DFT results

Calculations on Au2InTe3 [Cc] with r²SCAN+rVV10 yield a V<sub>zz</sub> at the In nucleus of -3.28 ×10²¹ V/m², an asymmetry parameter η of the In EFG tensor of 0.95, a magnitude of C<sub>Q</sub>(In) of 61.3 MHz and an In NQR frequency ν<sub>NQR</sub> (highest line) of 9.43 MHz.
Calculations on In(SH)S [Pmn21] with r2SCAN yield a V<sub>zz</sub> at the In nucleus of 5.66 ×10²¹ V/m², an asymmetry parameter η of the In EFG tensor of 0.77, a magnitude of C<sub>Q</sub>(In) of 106 MHz, an In NQR frequency ν<sub>NQR</sub> (highest line) of 16.7 MHz, a V<sub>zz</sub> at the H nucleus of 1.56 ×10²¹ V/m² and an asymmetry parameter η of the H EFG tensor of 0.03.
With r²SCAN+rVV10, we obtain for Ba<sub>2</sub>AuTeSe<sub>5</sub> [Cmc2<sub>1</sub>] a V<sub>zz</sub> at the Te nucleus of -12.7 ×10²¹ V/m² and an asymmetry parameter η of the Te EFG tensor of 0.64.
With r2SCAN, we obtain for BaIn<sub>2</sub>Sn<sub>4</sub> [Cmmm] a V<sub>zz</sub> at the Ba nucleus of 5.38 ×10²¹ V/m², an asymmetry parameter η of the Ba EFG tensor of 0.28, a magnitude of C<sub>Q</sub>(Ba) of 30.7 MHz, a Ba NQR frequency ν<sub>NQR</sub> (highest line) of 15.6 MHz, a V<sub>zz</sub> at the In nucleus of 5.72 ×10²¹ V/m² and an asymmetry parameter η of the In EFG tensor of 0.20.